Within SOGGA, AgHg2GaSe4 in I-42m is found to have a cell volume per atom of 26.2 Å^3/atom.